{"formula": "Cl substituting for Ru at the Σ5 (310)[001] symmetric tilt grain boundary in CsCl-type RuAl", "case": "substituting on the most open Ru site, one solute atom per 0.84 nm²", "xc": "DFT-r2SCAN", "remark": "not checked against measurements", "impurity segregation energy with respect to a substitutional lattice site in bulk RuAl (negative if bound) [eV]": -1.83}